DFT results

crystal & case & functional & remark & +2/0 CTL referenced to the VBM of amorphous GeO2 [eV] & trap depth below the conduction band of amorphous GeO2, +2/0 transition [eV] & trap energy ET − EV for the +1/0 transition, referenced to the Ge valence band [eV] & E_CBM(Ge) − ε(+1/0) [eV] & +1/0 CTL referenced to the VBM of amorphous GeO2 [eV] & trap depth below the conduction band of amorphous GeO2, +1/0 transition [eV] \\
\hline
V_O defect in the interface region of GeO2 on Ge(001) & d = 3.5 Å from interface 2 into a-GeO2, local coordination 2 × Ge & HSE06 & one site in one model; one charge is only metastable; this method missed its lab check & 2.58 & 2.61 & -0.97 & 1.63 & 2.30 & 2.88 \\